KAgCl3 in R-3c, started as R-3c by DFT (r2SCAN) -> refractive index at 589 nm 0.740, extinction coefficient at 589 nm 0.910, refractive index at 193 nm 1.743, extinction coefficient at 193 nm 0.474
Nb4Ga3 in P6/mmm by mBEEF -> formation energy -0.32 eV per atom